First-principles data

Q: What does WC give for the (001) surface of ZnSiO3 [C2/m] (11.0 Å film)?
A: The conduction band minimum below the vacuum level is 4.65 eV.

Q: What does PBE+rVV10L give for an oxygen substitutional (O_C) in a sheet of C (on 1 of 32 sublattice sites)?
A: The conduction band minimum below the vacuum level is 3.51 eV.